Within HSEsol, SnV3O8 (Immm, No. 71) is found to have a volume of 10.0 Å³ per atom.
Within HSE12, AlTi2Si (P4/mmm, No. 123) is found to have a volume of 14.9 Å³ per atom.
IrCo3GeSi3 (R3, No. 146) was studied in GGA-PBEsol, where its volume equals 11.6 Å³ per atom.
GeSi10C (P3m1, No. 156) (-1% biaxial strain in the (0001) plane) was studied in GFN1-xTB (tight binding), where its volume equals 20.0 Å³ per atom.
Ti3HfCN3 (Pm-3m, No. 221) was studied in r2SCAN meta-GGA, where its volume equals 10.2 Å³ per atom.
chalcopyrite copper aluminum telluride was studied in HSE06 hybrid DFT, where its volume equals 27.7 Å³ per atom.
Within r2SCAN+D3(BJ)-ATM+SOC, Sr2Ca2Mg2P2BiSb (Cm, No. 8) is found to have a volume of 28.5 Å³ per atom.
Within GGA-PBEsol, Pd2NiW3Ti6 (Immm, No. 71) is found to have a volume of 14.8 Å³ per atom.
InGaAsBi (P3m1, No. 156) was studied in HSE12s, where its volume equals 30.1 Å³ per atom.
AlPtTa (F-43m, No. 216) was studied in r2SCAN meta-GGA, where its volume equals 18.3 Å³ per atom.
Within PET-OMat-S (machine-learned potential), SnGa4 (C2/m, No. 12) (remark: doubtful: it relaxed to a cell whose proportions differ from the given one's by over 8%) is found to have a volume of 22.0 Å³ per atom.
HfLuNO2 (I212121, No. 24) was studied in GGA-PBEsol, where its volume equals 12.6 Å³ per atom.
RbCsHOCl (P1, No. 1) (-0.75% biaxial strain in the (001) plane) was studied in HISS, where its volume equals 27.6 Å³ per atom.
Within DFT-LDA, AuIrWV (Pmmm, No. 47) is found to have a volume of 14.4 Å³ per atom.
AlGa3As3Sb (Amm2, No. 38) was studied in HSE06 hybrid DFT, where its volume equals 24.4 Å³ per atom.
Ti4AuCu (P4/mmm) was studied in r2SCAN meta-GGA, where its volume equals 16.1 Å³ per atom.